Simulation summary

Hg2ZnTe3 (Imm2), +2% uniaxial strain along [010] by LDA -> cell volume per atom 31.8 Å³/atom
Al4AsSb3 (I-42m), -2.4% biaxial strain in the (001) plane by PBEsol (remark: doubtful) -> ε_∞ (isotropic average) 11.42, orientationally averaged refractive index in the long-wavelength limit 3.380
Ta₂W₂GeSi₇ (Imm2) by PBE -> N(E) within ~0.4 eV of E_F 0.263 states/eV per atom
FeMn2 (P-3m1) by PBE (remark: doubtful) -> bulk modulus 283 GPa
Li2HgI4 (P-42m) by PET-OMAD-S (machine-learned potential) -> cell volume per atom 35.1 Å³/atom
Cs2K4Mn2O5 (P42/mnm) by PBE+U -> formation energy -1.53 eV atom⁻¹
CrCoAs (P4/nmm) by PBE -> calculated E_gap 0.00 eV
NbWS₃Se, freestanding sheet by GFN1-xTB (tight binding) -> N(E) within ~0.2 eV of E_F 0.737 states/eV per atom
AgAl₂Au (Cmmm) by LDA -> cell volume per atom 16.4 Å³/atom
orthorhombic MgGeN2 (Pna21), +3% uniaxial strain along [010] by PBE -> directionally averaged hole effective mass (harmonic mean) 0.555 m₀
cubic TiS₂ (Fd-3m) by PET-OMAD-S+D3(BJ) (machine-learned potential) -> frequency of the lowest Γ-point optical mode (negative values denote imaginary frequencies) 127.6 1/cm
HfTi₅N₆ (P-6m2), with the lattice vectors of HfZr₅N₆ by r²SCAN -> N(E) within ~0.4 eV of E_F 0.469 states/eV per atom